{"formula": "amorphous ZrSiO4", "case": "one Kr atom, at one cell's lowest site, centred 2.41 Å from the nearest atom of the undisturbed glass, closest contact Kr to O 2.69 Å", "xc": "PBE0-D3(BJ) on r2SCAN+rVV10 geometries", "remark": "not checked against measurements; a learned potential made the glass", "incorporation energy E_inc (free-gas reference, negative means bound) [eV]": 0.77}